{"compound": "thermal ALD of RhAl on Al/Rh-terminated RhAl(110) from Rh(Me-amd)(CO)2, then Al(C2H5)3", "system": "doses: 10 Pa for 2 s then 100 Pa for 10 s, with 5 s purges, Me-amd: N,N'-dimethylacetamidinate", "method": "a mean-field microkinetic model on RPBE//rev-vdW-DF2 (worse than guessing on published processes)", "remark": "this model missed its lab check; growth from the precursor alone may be false; the precursor already loosens a ligand as it lands; the model has no sink for the precursor's carbon, so any that stays limits growth; unlimited, CVD-like growth from an endless supply of gas, off the film's composition, with solid C favoured", "net growth per cycle of aluminum at a deposition temperature of 100 °C [atoms/nm²]": 0.00, "net growth per cycle of rhodium at a deposition temperature of 100 °C [atoms/nm²]": 2.4, "net growth per cycle of aluminum at a deposition temperature of 200 °C [atoms/nm²]": 0.00, "net growth per cycle of rhodium at a deposition temperature of 200 °C [atoms/nm²]": 590, "net growth per cycle of aluminum at a deposition temperature of 300 °C [atoms/nm²]": 0.00, "net growth per cycle of rhodium at a deposition temperature of 300 °C [atoms/nm²]": 9400}
{"compound": "thermal ALD of TiAl on Al-terminated γ-TiAl(110) from Ti(CH3CH(CH3)O)4, then Al(C2H5)3", "system": "doses: 10 Pa for 2 s then 100 Pa for 10 s, with 5 s purges", "method": "a mean-field microkinetic model on r2SCAN+rVV10//rev-vdW-DF2 (worse than guessing on published processes)", "remark": "this model missed its lab check; the model has no sink for the precursor's carbon, so any that stays limits growth; saturation is unsure, as dense layers rebuild the surface; the slab's lower magnetic state isn't used; no growth of TiAl, with solid Al2O3 favoured; that may be false, as this functional puts deposition too far uphill; the co-reactant alone keeps depositing its own metal; not yet steady", "net growth per cycle of aluminum at a deposition temperature of 300 °C [atoms/nm²]": 0.28, "net growth per cycle of titanium at a deposition temperature of 300 °C [atoms/nm²]": 0.00}
{"compound": "thermal atomic layer deposition of IrAl from Ir(CH2CHCH2)(CO)3 followed by Al(CH3)3 on the mixed Al/Ir-terminated IrAl(110) surface", "system": "doses: 10 Pa for 2 s then 100 Pa for 10 s, with 5 s purges", "method": "a mean-field microkinetic model on rev-vdW-DF2 (worse than guessing on published processes)", "remark": "this model missed its lab check; growth from the precursor alone may be false; the model has no sink for the precursor's carbon, so any that stays limits growth; no growth of IrAl, with solid C favoured; that may be false, as this functional puts deposition too far uphill", "net growth per cycle of aluminum at a deposition temperature of 200 °C [atoms/nm²]": 0.00, "net growth per cycle of iridium at a deposition temperature of 200 °C [atoms/nm²]": 0.00}
{"compound": "thermal ALD of Al3Ti on Al-terminated Al3Ti(110) from TiBr4, then AlH(CH3)2", "system": "doses: 10 Pa for 2 s then 100 Pa for 10 s, with 5 s purges", "method": "a mean-field microkinetic model on rev-vdW-DF2 (worse than guessing on published processes)", "remark": "this model missed its lab check; saturation is unsure, as dense layers rebuild the surface; the cycles deposit an excess of the co-reactant's metal, with solid C favoured; the co-reactant alone keeps depositing its own metal", "net growth per cycle of aluminum at a deposition temperature of 100 °C [atoms/nm²]": 2.7, "net growth per cycle of titanium at a deposition temperature of 100 °C [atoms/nm²]": 0.020, "net growth per cycle of aluminum at a deposition temperature of 400 °C [atoms/nm²]": 1.8e+06, "net growth per cycle of titanium at a deposition temperature of 400 °C [atoms/nm²]": 0.00}
{"compound": "CpNiNO/Al(CH3)3 thermal ALD process for NiAl on Al/Ni-terminated NiAl(110)", "system": "doses: 10 Pa for 2 s then 100 Pa for 10 s, with 5 s purges", "method": "a mean-field microkinetic model on optB88-vdW//rev-vdW-DF2 (worse than guessing on published processes)", "remark": "this model missed its lab check; the model has no sink for the precursor's carbon, so any that stays limits growth; no growth of NiAl, with solid Al2O3 favoured; that may be false, as this functional puts deposition too far uphill; not yet steady", "net growth per cycle of aluminum at a deposition temperature of 400 °C [atoms/nm²]": 0.27, "net growth per cycle of nickel at a deposition temperature of 400 °C [atoms/nm²]": 0.0062}
{"compound": "thermal ALD of CuAl2 on Al-terminated θ-CuAl2(001) from [CuCl]3, then AlH(CH3)2", "system": "doses: 10 Pa for 2 s then 100 Pa for 10 s, with 5 s purges", "method": "a mean-field microkinetic model on RPBE//rev-vdW-DF2 (worse than guessing on published processes)", "remark": "this model missed its lab check; growth from the precursor alone may be false; saturation is unsure, as dense layers rebuild the surface; unlimited, CVD-like growth from an endless supply of gas, off the film's composition; the amount may depend on the film's assumed reach; the co-reactant alone keeps depositing its own metal", "net growth per cycle of aluminum at a deposition temperature of 200 °C [atoms/nm²]": 400, "net growth per cycle of copper at a deposition temperature of 200 °C [atoms/nm²]": 75}
{"compound": "thermal ALD of Al3Sc on Al/Sc-terminated Al3Sc(111) from ScCp3, then AlH3(N(CH3)3)", "system": "doses: 10 Pa for 2 s then 100 Pa for 10 s, with 5 s purges", "method": "a mean-field microkinetic model on rev-vdW-DF2 (worse than guessing on published processes)", "remark": "this model missed its lab check; the precursor already loosens a ligand as it lands; the model has no sink for the precursor's carbon, so any that stays limits growth; saturation is unsure, as dense layers rebuild the surface; the cycles deposit an excess of the co-reactant's metal; the co-reactant alone keeps depositing its own metal", "net growth per cycle of aluminum at a deposition temperature of 100 °C [atoms/nm²]": 230000, "net growth per cycle of scandium at a deposition temperature of 100 °C [atoms/nm²]": 0.00}
{"compound": "thermal ALD of RuAl on Al-terminated RuAl(100) from RuCp2, then Al(N(CH3)2)3, then H2", "system": "doses: 10 Pa for 2 s then 100 Pa for 10 s then 100 Pa for 10 s, with 5 s purges", "method": "a mean-field microkinetic model on rev-vdW-DF2 (worse than guessing on published processes)", "remark": "this model missed its lab check; the model has no sink for the precursor's carbon, so any that stays limits growth; no growth of RuAl, with solid AlN favoured; that may be false, as this functional puts deposition too far uphill", "net growth per cycle of aluminum at a deposition temperature of 200 °C [atoms/nm²]": 0.14, "net growth per cycle of ruthenium at a deposition temperature of 200 °C [atoms/nm²]": 0.00}
{"compound": "thermally driven ALD of Al3Ta on (110)-oriented, Al-terminated Al3Ta with TaCl5 pulsed first, Al(N(CH3)2)3 second and H2 third", "system": "doses: 10 Pa for 2 s then 100 Pa for 10 s then 100 Pa for 10 s, with 5 s purges", "method": "a mean-field microkinetic model on rev-vdW-DF2 (worse than guessing on published processes)", "remark": "this model missed its lab check; saturation is unsure, as dense layers rebuild the surface; by-products leave only because the model's crowding weakens their binding; self-limited growth, off the film's composition, with solid TaC favoured", "net growth per cycle of aluminum at a deposition temperature of 200 °C [atoms/nm²]": 0.00, "net growth per cycle of tantalum at a deposition temperature of 200 °C [atoms/nm²]": 0.19}
{"compound": "thermal ALD of CoAl on Al/Co-terminated CoAl(110) from Co(iPr-amd)2, then Al(C2H5)3", "system": "doses: 10 Pa for 2 s then 100 Pa for 10 s, with 5 s purges, iPr-amd: N,N'-diisopropylacetamidinate", "method": "a mean-field microkinetic model on RPBE//rev-vdW-DF2 (worse than guessing on published processes)", "remark": "this model missed its lab check; the precursor already loosens a ligand as it lands; the model has no sink for the precursor's carbon, so any that stays limits growth; the precursor may be bound too weakly, as this method favours another spin; no growth of CoAl, with solid C favoured; that may be false, as this functional puts deposition too far uphill", "net growth per cycle of aluminum at a deposition temperature of 100 °C [atoms/nm²]": 0.00, "net growth per cycle of cobalt at a deposition temperature of 100 °C [atoms/nm²]": 0.00, "net growth per cycle of aluminum at a deposition temperature of 200 °C [atoms/nm²]": 0.00, "net growth per cycle of cobalt at a deposition temperature of 200 °C [atoms/nm²]": 0.00}